At the HSE level, a freestanding sheet of CoCdBr4 (isotropic in-plane strain of +2%) shows a largest local spin magnetic moment μ_spin of 2.702 μB.